compound & symmetry & method & result \\
\hline
K$_2$ZrMoN$_4$ & I-4, No. 82 & r2SCAN, averaged at 300 K & average effective mass of holes 1.45 m₀ \\
double perovskite Ba$_2$LuNbO$_6$ & - & hybrid DFT (HSE06) & calculated minimum direct band gap 4.59 eV; volumetric mass density 7.22 g/cm³ \\